crystal	system	method	remark	result
Re_3 on clean β-Si₃N₄(0001)	lowest-lying isomer found, unreacted with the support	r²SCAN+rVV10	this method missed its lab check; the surface is metastable, as it has a lower form	average adatom–adatom binding energy per atom of the cluster, isolated-adatom reference (positive = attractive) 0.82 eV; energy per atom relative to the bulk metal 1.39 eV; energy released per atom on forming the adsorbed cluster from free gas-phase atoms (positive if exothermic) 6.57 eV
antimony cluster containing 4 atoms, supported on aluminum(111)	lowest-lying isomer found, unreacted with the support	RPBE	the same calculation in r2SCAN+rVV10 missed its lab check	average adatom–adatom binding energy per atom of the cluster, isolated-adatom reference (positive = attractive) -0.23 eV; dissociation energy for loss of one atom as an isolated adatom -0.36 eV; energy released per atom on forming the adsorbed cluster from free gas-phase atoms (positive if exothermic) 2.62 eV; splitting energy into 2-atom + 2-atom adsorbed clusters -0.20 eV
a 5-atom Bi cluster on bare GaAs(110)	lowest form found, unreacted with the surface	rev-vdW-DF2	the same calculation in r2SCAN+rVV10 missed its lab check	average adatom–adatom binding energy per atom of the cluster, isolated-adatom reference (positive = attractive) 0.67 eV; dissociation energy for loss of one atom as an isolated adatom 0.35 eV; energy released per atom on forming the adsorbed cluster from free gas-phase atoms (positive if exothermic) 2.72 eV; splitting energy into 3-atom + 2-atom adsorbed clusters 1.43 eV
a 2-atom Bi cluster on 4H-SiC(0001), with one H on each top Si atom	lowest form found, unreacted with the surface	DFT-PBEsol	the same calculation in r2SCAN+rVV10 missed its lab check; rests on an intact structure that is metastable against reacting with the surface	average adatom–adatom binding energy per atom of the cluster, isolated-adatom reference (positive = attractive) 1.50 eV; dissociation energy for loss of one atom as an isolated adatom 3.01 eV
3-atom Re cluster on hydroxylated α-Al₂O₃(0001), with 15.3 bridging OH per nm²	lowest-lying isomer found, unreacted with the support	r²SCAN+rVV10	this method missed its lab check	average adatom–adatom binding energy per atom of the cluster, isolated-adatom reference (positive = attractive) 2.39 eV; energy per atom relative to the bulk metal 4.78 eV; energy released per atom on forming the adsorbed cluster from free gas-phase atoms (positive if exothermic) 3.18 eV
a 2-atom Re cluster on bare TiC(100)	lowest form found, unreacted with the surface	r²SCAN+rVV10	this method missed its lab check	average adatom–adatom binding energy per atom of the cluster, isolated-adatom reference (positive = attractive) 0.32 eV; dissociation energy for loss of one atom as an isolated adatom 0.63 eV; energy per atom relative to the bulk metal 3.01 eV; energy released per atom on forming the adsorbed cluster from free gas-phase atoms (positive if exothermic) 4.95 eV
Fe2 cluster on H-terminated Si(111) (one H per top Si atom)	energetically lowest form found, including reactive binding to the surface	rev-vdW-DF2	the same calculation in r2SCAN+rVV10 missed its lab check; an atom lies within the surface; the lowest form lies wholly beneath the top layer; it reacts with the surface, and a lower structure may well be missing	average adatom–adatom binding energy per atom of the cluster, isolated-adatom reference (positive = attractive) 0.10 eV; energy per atom relative to the bulk metal 1.60 eV; energy released per atom on forming the adsorbed cluster from free gas-phase atoms (positive if exothermic) 3.43 eV
supported Zn_2 cluster on bare TaC(100)	lowest-lying isomer found, unreacted with the support	r²SCAN+rVV10	this method missed its lab check	average adatom–adatom binding energy per atom of the cluster, isolated-adatom reference (positive = attractive) 0.33 eV; dissociation energy for loss of one atom as an isolated adatom 0.65 eV; energy per atom relative to the bulk metal 0.66 eV; energy released per atom on forming the adsorbed cluster from free gas-phase atoms (positive if exothermic) 1.03 eV
2-atom Pt cluster on bare C54-TiSi₂(001)	energetically lowest form found, including reactive binding to the surface	r²SCAN+rVV10	this method missed its lab check; may include a change of the surface itself; it reacts with the surface, and a lower structure may well be missing; the thin slab distorts; the surface is metastable, as it has a lower form	average adatom–adatom binding energy per atom of the cluster, isolated-adatom reference (positive = attractive) 0.24 eV; energy per atom relative to the bulk metal -1.00 eV; energy released per atom on forming the adsorbed cluster from free gas-phase atoms (positive if exothermic) 7.11 eV
a 3-atom Pd cluster on Ti(0001)	lowest form found, unreacted with the surface	r²SCAN+rVV10	this method missed its lab check; the slab's magnetism may be an artefact	average adatom–adatom binding energy per atom of the cluster, isolated-adatom reference (positive = attractive) 0.19 eV; dissociation energy for loss of one atom as an isolated adatom 0.32 eV; energy released per atom on forming the adsorbed cluster from free gas-phase atoms (positive if exothermic) 5.17 eV
Ti_6/ML-WS₂ (ML = monolayer)	lowest-lying isomer found, unreacted with the support	DFT-PBEsol	the same calculation in r2SCAN+rVV10 missed its lab check; the intact adatom is only metastable; rests on an intact structure that is metastable against reacting with the surface	average adatom–adatom binding energy per atom of the cluster, isolated-adatom reference (positive = attractive) 1.79 eV; dissociation energy for loss of one atom as an isolated adatom 2.27 eV
Rh_4 cluster on the clean wurtzite ZnO(101̄0) surface	lowest-lying isomer found, unreacted with the support	r²SCAN+rVV10	this method missed its lab check; the intact adatom is only metastable; its magnetic state differs between methods	average adatom–adatom binding energy per atom of the cluster, isolated-adatom reference (positive = attractive) 1.27 eV; dissociation energy for loss of one atom as an isolated adatom 1.58 eV
a 4-atom Sn cluster on θ-TaN(0001), with a full layer of NH in the places of the next N	lowest form found, unreacted with the surface	RPBE	the same calculation in r2SCAN+rVV10 missed its lab check; a lower flat form between the capping groups may have been missed; an idealized termination	average adatom–adatom binding energy per atom of the cluster, isolated-adatom reference (positive = attractive) 0.29 eV; dissociation energy for loss of one atom as an isolated adatom 2.10 eV; energy released per atom on forming the adsorbed cluster from free gas-phase atoms (positive if exothermic) 2.11 eV; splitting energy into 2-atom + 2-atom adsorbed clusters 2.87 eV
supported Sb_5 cluster on bare ZrN(100)	lowest-lying isomer found, unreacted with the support	DFT-PBEsol	the same calculation in r2SCAN+rVV10 missed its lab check; the flat form isn't level	average adatom–adatom binding energy per atom of the cluster, isolated-adatom reference (positive = attractive) -0.10 eV; dissociation energy for loss of one atom as an isolated adatom -0.18 eV; energy released per atom on forming the adsorbed cluster from free gas-phase atoms (positive if exothermic) 3.41 eV; splitting energy into 3-atom + 2-atom adsorbed clusters 0.81 eV
a 6-atom Nb cluster on monolayer MoSe2	lowest form found, unreacted with the surface	HSE06+D3(BJ)//r²SCAN+rVV10	the same calculation in r2SCAN+rVV10 missed its lab check	average adatom–adatom binding energy per atom of the cluster, isolated-adatom reference (positive = attractive) 2.05 eV; energy released per atom on forming the adsorbed cluster from free gas-phase atoms (positive if exothermic) 4.49 eV
supported Mo_2 cluster on bare GaN(101̄0)	lowest-lying isomer found, unreacted with the support	r²SCAN+rVV10	this method missed its lab check; the intact adatom is only metastable	average adatom–adatom binding energy per atom of the cluster, isolated-adatom reference (positive = attractive) 0.96 eV; dissociation energy for loss of one atom as an isolated adatom 1.92 eV